Simulation summary

Calculations on tetragonal ZrHfO<sub>4</sub> (I4<sub>1</sub>/a) with DFT-PBE (remark: doubtful: it includes the strain energy of another functional's geometry) yield an energy of mixing from HfO2 and ZrO2 in the P42/nmc structure of 1.703 meV/atom.
With DFT-PBE, we obtain for tetragonal Zr<sub>3</sub>HfO<sub>8</sub> (I-42m) (remark: doubtful: it includes the strain energy of another functional's geometry) an energy of mixing from HfO2 and ZrO2 in the P42/nmc structure of 0.915 meV/atom.